ordered In0.1Al0.9Sb (P1), Ti-for-Al substitution (site 9 of 9), 1 in 18; SCAN+rVV10; substitutional energy 1.02 eV
Ag2AlBa2GaMg2 (Pm); r²SCAN; volume per atom 29.0 Å^3/atom